Simulation summary

formula	space group	case	method	remark	result
Co1 Nb1 S6 Ti2	R-3	-	r²SCAN	-	net magnetic moment 0.1 μB/atom
Al1 B1 P2	I-42d	-	HSE	-	net magnetic moment 0.0 μB/atom
Nb1 Si2 Ti8	Pbam	-	DFT-LDA	-	formation energy -0.4 eV/atom
Be5Te4S	P21	-	r2SCAN+rVV10	-	bulk modulus 67 GPa
B3 Be1 Ga1 O7	P6$_{3}$mc	-	r²SCAN	-	volume 8 Å³/atom
Co3 Mg1 Nb2 Sb3	Imm2	temperature: 600, bands: hse06, carriers: holes, doping: 19	r2SCAN's bands fitted to HSE06's (with spin-orbit coupling)	-	band gap of the bands used, in HSE06 with spin-orbit coupling 1.23 eV
K2 S4 Si1 Zn1	C2/c	temperature: 300	r²SCAN	-	lattice thermal conductivity along c at 300 K by the Boltzmann equation in r2SCAN 0.44 W/(m K)
Al1 Fe2 Mg1 N4	I-4	-	r²SCAN	-	computed band gap 0.0 eV
Ni1 O2 V1	P2$_{1}$/m	double counting: following, bands: r2scan, kelvin: 600	r2SCAN+DMFT at 600 K, paramagnetic, with an assumed rate for phonons	-	resistivity at 600 K by DMFT 235 μΩ cm
Bi1 Cs3 Te3	C2/c	-	r2SCAN+rVV10	-	density 4.80 g/cm³; cohesive energy 2.73 eV/atom
Sb1 Sc1 Te3	C2/c	temperature: 600, bands: hse06, carriers: holes, doping: 19	strained cells' stresses (r2SCAN+rVV10)	-	longitudinal modulus, as AMSET was given it 49 GPa
Cr1 Mg2 O8 Ti2	P2$_{1}$/c	-	r2SCAN+U	-	shear modulus 96 GPa; Young's modulus 245 GPa
Fe4CoNi2	R-3m	(21-37) surface	r²SCAN	-	surface energy 2.5 J/m2
Mo1 N3 V2	P-62m	(10-10)-oriented surface	r²SCAN	-	surface energy 3.0 J/m2
Al3 Ge1 Mn2	P2$_{1}$	-	r²SCAN	-	volume 14 Å³/atom
PbO (lead(II) oxide)	R3	-	r²SCAN	-	net magnetic moment 0.0 μB/atom
B4 C1 Ti2 V1	R-3m	-	r²SCAN	-	net magnetic moment 0.0 μB/atom
Al2WSiON4	P3m1	-	r2SCAN+rVV10	-	volume 10 Å³/atom
Cr1 Ir1 Mg1 S4	Imma	(001)-oriented surface	r²SCAN	may be polar	surface energy 1.0 J/m2
ZnTe (zinc telluride)	F-43m	gap: own, wavelength: 248, period: 100, width: 30, height: 150	Meep, on r2SCAN with the gap of VASP's r2SCAN	-	wire-grid extinction ratio at 248 nm 37.3 dB; wire-grid transmittance at 248 nm 46 %
Li1 Zn3	Pnma	-	r²SCAN	-	formation energy -0.1 eV/atom
Cr2 O14 Sb1 Ta1 Y4	C2/m	-	r2SCAN+U	the magnetic order is undecided	largest atomic moment 2.48 μB; magnetisation 0.26 T; lead of parallel spins over the best other order 0.0 meV per magnetic atom
ZnSnTeO6	P42nm	-	r²SCAN	-	volume 11 Å³/atom
hexagonal Na3P	P63/mmc	temperature: 600, bands: hse06, doping: 21	Boltzmann transport at a constant relaxation time (r2SCAN's bands fitted to HSE06's, with spin-orbit coupling)	-	peak power factor with holes at 600 K for 10 fs 45.8 μW/(cm K²); peak power factor with holes at 600 K for 10 fs along the best axis 61.6 μW/(cm K²); ratio of the best axis's peak power factor with holes at 600 K to the worst axis's at that doping 4.3